Compound; Symmetry; Case; Method; Remark; Result
C dangling bond (three Si back bonds) near the interface of SiO2 with the polar faces of 4H-SiC; -; 0.8 Å into the 4H-SiC from interface 2, the C face, (000-1), of 4H-SiC against SiO2, total charge 0, reaction: C-H + H2O → C-OH + H2; HISS; "one path at one site in one model; a lower spin state wasn't relaxed; not checked against measurements"; energy of the transition state relative to the neutral passivated site alone and H2O in the gas 6.60 eV
the reaction CH3CH2CH2* → CH3CH2CH* + H* on Al-terminated D023-ZrAl3(110); -; -; harmonic transition-state theory on optB88-vdW//rev-vdW-DF2; the same calculation in rev-vdW-DF2 missed its lab check on barriers; "log10 of the forward rate constant in s⁻¹ (200 °C) -0.2; log10 of the forward rate constant in s⁻¹ (300 °C) 2.0; log10 of the forward rate constant in s⁻¹ (400 °C) 3.6; log10 of the backward rate constant in s⁻¹ (300 °C, per site at unit coverages) 0.3"
the reaction Ir(CH2CHCH2)2(CH2CHCH)* → Ir(CH2CHCH2)2* + CH2CHCH* on Ir(100); -; -; harmonic transition-state theory on r²SCAN+rVV10//rev-vdW-DF2; the same calculation in rev-vdW-DF2 missed its lab check on barriers; "log10 of the forward rate constant in s⁻¹ (200 °C) 10.0; log10 of the forward rate constant in s⁻¹ (300 °C) 10.6; log10 of the forward rate constant in s⁻¹ (400 °C) 11.0; log10 of the backward rate constant in s⁻¹ (300 °C, per site at unit coverages) 2.1"
α-cristobalite SiO2(101) with 4.9 single silanols per nm²; -; "C atom (in C2H6GaO3; bonded to 3 H and O) of the adsorbed product of the step O-GaMe2* + O3 → O-GaMe(OOOMe)* (earlier: GaMe3 binds at O-H and loses Me as CH4), coverage 0.61 per nm²"; HSE06 ΔSCF on r²SCAN+rVV10 geometries; "its lab check passed, but had no case like this; the product may have lower forms"; core-level C 1s binding energy (from the vacuum level of the adsorbate-free surface, calibrated to one measured line) 291.58 eV
Sn-substituted perovskite SrHfO3 (6 Sn on Hf sites per 8 formula units); -; one special quasirandom structure relaxed to zero stress, space group P-1, pseudocubic a ≤ b ≤ c; DFT-LDA; the same calculation in PBEsol on the r2SCAN+rVV10 structure missed its lab check; "optical permittivity along a 4.32; optical permittivity along b 4.35; optical permittivity along c 4.33"
amorphous In-Ga mixed oxide with a molar In-to-Ga ratio of 3:1; -; "O atom (neighbours Ga at 1.86 Å (which has 3 O), In at 2.13 Å (5 O), In at 2.21 Å (5 O); 1.88 Å from the defect) at an O vacancy with one H 3.6 Å away (charge -1; as H on metal; the missing O was bonded to 3 In and 1 Ga; the metals nearest to the vacant site are Ga at 1.3 Å, In at 1.7 Å, In at 2.6 Å, In at 2.6 Å and In at 3.7 Å)"; LAK ΔSCF on r²SCAN geometries; "not checked against measurements; a learned potential made the glass; metals trap two of the electrons, and in HSE06 such forms are almost never as stable as charge +1; without the cell's charged background, about 0.2 eV higher per unit of positive charge"; core-level O 1s binding-energy shift (relative to its element's mean in the defect-free film) -0.66 eV
pristine (10-10) surface of wurtzite ZnO; -; ordered monolayer of the carboxylic acid C8H8O2 (R-COOH → RCOO* + H*, R = benzyl, H* on a surface anion), areal density 3.98 nm⁻², 2-molecule supercell; rev-vdW-DF2; not checked against measurements; "reaction energy per molecule (from the uncoated surface and the gas, negative if favourable) -2.47 eV; reaction energy per area (from the uncoated surface and the gas, negative if favourable) -9.8 eV/nm²"
wurtzite AlN; P63mc; Li on Al's site next to Li on Al's site, charge -1, spin 1/2, about C1 symmetry, nucleus: Al with 4 N at 1.85 to 1.95 Å, 1.95 Å from the atom with the most spin; DD-PBE0 on HSE06 geometries; the ground state is unsure; "quadrupole coupling eQVzz/h of ²⁷Al 11.5 MHz; net spin on the atom (in its Voronoi cell) 0.003 electrons"
zinc-blende GaAs; F-43m; O on As's site next to a vacancy of As, net spin 1 μB at charge +1 and 0 μB at charge 0, in a metastable form at charge +1; HSE06 hybrid DFT; "one charge is never the lowest (negative U); such energies were too low in their lab check"; "vertical emission energy if radiative (electron capture at charge +1) 0.64 eV; vertical photoionization energy (hole release from charge +1) 0.71 eV"
an α-In2Se3-type monolayer of Al2SSe2 (Se-Al-S-Al-Se from the bottom); -; uniform polarization reversal at fixed lattice; HSE06 on r²SCAN+rVV10 geometries; "not checked against measurements; not at this method's own saddle"; switching barrier 213.02 meV per 5-atom cell
Mg adatom on Cu(110); -; -; r²SCAN+rVV10; "this method missed its lab check on barriers; a lower route may have been missed"; barrier for exchange with a surface atom 0.326 eV
amorphous HfO2 surface at a coverage of 6.7 OH per nm²; -; "surface Hf atom (bonded to 6 O, and to Br of the adsorbate; 3.1 Å below the adsorbate-free surface's top heavy atom) beside reacted SiBr4 (split into Br3Si (on O) and Br (on Hf)), adsorbed at an areal density of 0.84/nm²"; r²SCAN ΔSCF on r²SCAN+rVV10 geometries; "its lab check passed, but had no case like this; one small patch, and a learned potential made the glass; other products may be lower; less sure for a transition metal in a compound"; "core-level Hf 4f7/2 binding-energy shift (relative to the substrate's own line) 0.54 eV; initial-state part of the Hf 4f7/2 shift (relative to the substrate's own line) 0.57 eV; final-state (screening) part of the Hf 4f7/2 shift (relative to the substrate's own line) -0.03 eV"
*CH2NH2 → *CHNH2 + *H on NiAl(100) (Al-terminated); -; -; rev-vdW-DF2; -; "C-H distance in the transition state (breaking bond) 1.80 Å; magnitude of the transition state's imaginary frequency (rigid slab) 527 cm-1; net Bader charge on the adsorbate in the transition state -0.88 e; zero-point correction to the forward barrier -0.18 eV"
O-Hf2 dangling bond near the amorphous-HfO2/monolayer-MoS2 heterointerface; -; 1.4 Å into the amorphous HfO2 from interface 2, total charge 0, reaction: O-H + H′2 → O-H′ + HH′; HSE06+D3(BJ); "one path at one site in one model; not checked against measurements"; "forward barrier 1.31 eV; reverse barrier 1.33 eV; reaction energy (final less initial state) -0.02 eV"
an adlayer of atomic N on Al-terminated Ni2Al3(10-11); -; 1.21 nm² cell; r²SCAN+rVV10//rev-vdW-DF2; not checked against measurements; "mean formation energy per adsorbate (0.8 per nm², against N2(g)) -2.39 eV; mean formation energy per adsorbate (2.5 per nm², against N2(g)) -2.32 eV; mean formation energy per adsorbate (4.1 per nm², against N2(g)) -2.22 eV; mean formation energy per adsorbate (12.4 per nm², against N2(g)) -1.52 eV"
single Nb atom on freestanding pristine monolayer 1T-HfSe2; -; -; r²SCAN+rVV10; "this method missed its lab check; may not be converged"; "binding energy (at its deepest site, against the free atom, positive if bound) 4.06 eV; energy relative to the free atom (at the transition state for passing through) -1.84 eV; energy relative to bulk Nb (at its deepest site) 2.71 eV; energy relative to bulk Nb (at the transition state for passing through) 4.92 eV"
interstitial H near the interface of orthorhombic Hf0.5Zr0.5O2(100) on amorphous Al2O3; -; 3.6 Å into the amorphous Al2O3 from interface 1, bonded to 1 O at charge +1, bonded to 2 Al at charge -1; HSE06 hybrid DFT; "one site in one model; shallow levels aren't counted; includes a wider rearrangement of the stack"; "stable charge with the Fermi level at the VBM of orthorhombic Hf0.5Zr0.5O2 1 e; stable charge with the Fermi level at the CBM of orthorhombic Hf0.5Zr0.5O2 -1 e"
clean Pt(111) surface after uptake of 11.2 I atoms/nm²; -; reaction 1/2 I2(g) → I(surface), 0.80 nm² supercell; rev-vdW-DF2//r²SCAN+rVV10; "r2SCAN+rVV10 missed its lab check; a rebuilt layer, which a real surface needn't reach; r2SCAN+rVV10's magnetism here may be an artefact"; mean reaction energy (from 7.5 per nm² up to this coverage) -0.31 eV
bare (110) face of Mo; -; one impact of a neutral 50 eV Ar atom, incidence angle 75° from the surface normal, impact parameters 1.83 and 1.43 Å to two top-layer Mo atoms, slab at 0 K, at peak force on the projectile; r2SCAN meta-GGA; "not checked against measurements; one trajectory, not a mean"; potential energy (relative to the slab at rest and the projectile far away) 3.68 eV
encounter complex of RuF5 and CH3CH(CH3)OH in the gas-phase protolysis yielding Ru(CH3CH(CH3)O)F4 and HF; -; total spin 3/2; PW6B95-D3(BJ)//ωB97X-D3(BJ); not checked against measurements; enthalpy at 298 K relative to the separated reactants -167.6 kJ/mol
the aqueous cleavage of the Si-O bond of SiF3-OSi(OH)3 (a cluster model of SiO2) by H3PO4; -; 1 further explicit water, etchant at 1 mol/L, associative path; r²SCAN-D4/SMD//B3LYP-D4; "this method missed its lab check; no saddle was found, so a constrained structure stands in for it"; Gibbs energy of the first transition state relative to the separated reactants (Si-O forms, 25 °C) 12.2 kJ/mol
cation–anion codoped Pca2₁ Hf0.5Zr0.5O2 (Y on 3.12% of cation sites, H on 1.56% of anion sites); -; cell relaxed to zero stress, single Zr16Hf15YO63H SQS, all units switched together via the tetragonal structure; r²SCAN+rVV10; not checked against measurements; "switching barrier 57.9 meV per formula unit; energy of the reversed state relative to the start, with the dopants left in place 8.0 meV per formula unit; spontaneous polarization (half the charge switched along c) 51.8 μC/cm²"
the reactant complex of the gas-phase protolysis Ta(CH3)3Cl2 + HBr → Ta(CH3)3BrCl + HCl; -; singlet; ωB97X-D3(BJ); -; "H-Cl distance (bond that the reaction forms) 2.54 Å; H-Cl Mayer bond order (bond that the reaction forms) 0.03"
Hf(NH)Br3(ads) → Hf(NH)Br2(ads) + Br(ads) on HfN(100) with mixed Hf/N termination; -; -; harmonic transition-state theory on RPBE//rev-vdW-DF2; -; "log10 of the forward rate constant in s⁻¹ (200 °C) 5.9; log10 of the forward rate constant in s⁻¹ (300 °C) 7.1; log10 of the forward rate constant in s⁻¹ (400 °C) 7.9; log10 of the backward rate constant in s⁻¹ (300 °C, per site at unit coverages) 9.6"
BP (F-43m) with 6.25% of the B atoms replaced by Si (2.7×10²¹ cm⁻³); -; periodic charge-neutral doping, pristine r2SCAN lattice constants, SOC not included; r2SCAN meta-GGA; the same calculation in HSE06 missed its lab check; theoretical change in the band gap on doping (between the host-like band edges) -0.119 eV
zinc-blende gallium phosphide; -; complex of N replacing P and an interstitial H atom (N_P–H_i), charge +1, C3v symmetry, atom: the defect's H, with 1 N as neighbours; r2SCAN meta-GGA; -; "single-atom (Einstein) wavenumber (stiffest axis, with all other atoms held) 3221 cm-1; single-atom (Einstein) wavenumber (middle axis, with all other atoms held) 822 cm-1; single-atom (Einstein) wavenumber (softest axis, with all other atoms held) 821 cm-1"
wurtzite GaN with As on 4.17% of the anion sites; -; stress-free, Ga48N46As2 cell; DFT (PBEsol); not checked against measurements; longitudinal sound speed along c at open circuit 7.76 km/s
ordered Hf0.5Zr0.5O2; No. 7; complex of Mg replacing Hf and W replacing Hf (MgHf–WHf), polar orthorhombic phase, Hf and Zr in alternate (001) planes, charge -1, spin 1/2, about C1 symmetry, nucleus: W with 7 O at 1.92 to 2.27 Å, part of the defect and with the most spin; PBEsol on HSE06 geometries; -; net spin on the atom (in its Voronoi cell) 0.675 electrons
bilayer of MoSiGeN4 (N-Ge-N-Mo-N-Si-N from the bottom) on MoSi2N4 in AbBcBbA BaAcAaB stacking; -; anion positions in capital letters, lowest plane first, strained to remove the lattice mismatch; HSE06 on r²SCAN+rVV10 geometries; not checked against measurements; "valence band maximum relative to the vacuum above (at Γ) -5.120 eV; share of the valence band maximum on layer 1 from the bottom 98 %; share of the valence band maximum on layer 2 from the bottom 2 %; conduction band minimum relative to the vacuum above (at K) -3.626 eV; share of the conduction band minimum on layer 1 from the bottom 0.00 %; share of the conduction band minimum on layer 2 from the bottom 100 %"
TiO2; P42/mnm; cleavage on the (101) plane, rutile-type structure, cut between atomic planes 0.97 Å apart, with O outermost on both sides; r2SCAN meta-GGA; -; "rigid separation energy (at a rigid opening of 1.05 Å) 2.739 J/m²; rigid separation energy (at a rigid opening of 1.4 Å) 3.245 J/m²; rigid separation energy (at a rigid opening of 1.9 Å) 3.626 J/m²; rigid separation energy (at a rigid opening of 2.6 Å) 3.841 J/m²; rigid separation energy (at a rigid opening of 3.6 Å) 3.927 J/m²; rigid separation energy (rigidly separated, far apart) 3.945 J/m²"
monoclinic ZrO2; P21/c; La on Zr's site next to N on O's site, charge -1, spin 1/2, on the O site with 4 Zr at a mean 2.21 Å, about C1 symmetry, nucleus: O with 3 Zr at 2.05 to 2.17 Å, 2.85 Å from the atom with the most spin; DD-PBE0 on HSE06 geometries; this charge is never the stable one; "isotropic ¹⁷O hyperfine coupling a -6.65 MHz; axial ¹⁷O hyperfine coupling b (A∥ = a + 2b) -4.90 MHz; quadrupole coupling eQVzz/h of ¹⁷O -0.59 MHz; net spin on the atom (in its Voronoi cell) 0.029 electrons"
V_Ge center in the near-interface region of SiO2-on-Si0.5Ge0.5(001) with Si0.5Ge0.5 strained in plane to Si; -; distance into Si0.5Ge0.5 from interface 1: 6.4 Å, first coordination shell of 2 Ge and 2 Si; HSE06 hybrid DFT; "one site in one model; one charge is only metastable; the defect moves or rebonds away from this site; this method missed its lab check; includes rebonding"; "vertical level above valence band of Si0.5Ge0.5 (charge -4 to -3) 1.15 eV; relaxation energy after the vertical transition (charge -4 to -3) 0.07 eV; mass-weighted displacement ΔQ between the charge states (-3/-4) 10.4 amu^½ Å"